Simulation summary

Within r²SCAN+rVV10, monoclinic NaGeSi2As3 [C2/m] is found to have a mean atomic volume of 23.3 A^3/atom.

orthorhombic BaZn3Al2 [Cmcm] was studied in r²SCAN, where its ρ equals 5.26 g/cm3, its energy above the lowest-energy combination of other phases equals 38 meV/atom, its cohesive energy of the solid equals 2.51 eV per atom and its D(EF) equals 0.17 per eV per atom.

trigonal AlSF [P3m1] was studied in r²SCAN, where its E_form equals -2.22 eV per atom.

Within GGA-PBEsol, a neutral strontium vacancy (V_Sr) in hexagonal Sr4Ag3As4 [P63/mmc] is found to have a total magnetic moment difference (cell with one vacancy minus perfect cell) of 0.00 μ_B.

Within r²SCAN+rVV10, CuBe2P2N5 [Cmc21] is found to have a mean atomic volume of 8.5 A^3/atom.

Within the study of a defect (r²SCAN+rVV10, against HSE06's band edges), nitrogen-site carbon (C_N) in rhombohedral WSi2N4 [R3m] is found to have an energy of formation of the defect with the Fermi energy at the gap centre, in the growth limit that favours it of 1.29 eV.

Within HSE06+D3, monoclinic Pb2UO5 [C2/c] is found to have a magnetic moment of 0.00 Bohr magnetons per atom.

Within r²SCAN, the brownmillerite dicalcium aluminate(411) surface (remark: may be polar) is found to have an E_surf of 1.66 J/m2.

HfZrTiSi4SbSe [Amm2] was studied in r²SCAN, where its mean atomic volume equals 17.6 A^3/atom.

Within r²SCAN+rVV10, RbTlBi2Se4 [R-3m] is found to have an E_form of -0.71 eV per atom.

Within r²SCAN, the monoclinic DyPt3Si2(11-3) surface [C2/m] is found to have a work function φ of 4.49 eV.

Within r²SCAN+rVV10, hexagonal Ti5ZnSb3 [P63/mcm] is found to have a compression modulus of 129 GPa.

orthorhombic CoTi2Ta2NbO12 [Cmm2] was studied in r²SCAN, where its magnetic moment equals 0.00 Bohr magnetons per atom.

Within r²SCAN, trigonal Hg2Zr12N11 [P-3m1] is found to have a magnetic moment of 0.00 Bohr magnetons per atom.

monoclinic SbAsTe3 [C2/m] was studied in r²SCAN+rVV10, where its mean atomic volume equals 31.1 A^3/atom.

Within r²SCAN, monoclinic LiAg3O4 [P2/m] is found to have an elastic shear modulus of 13 GPa and a modulus of elasticity of 39 GPa.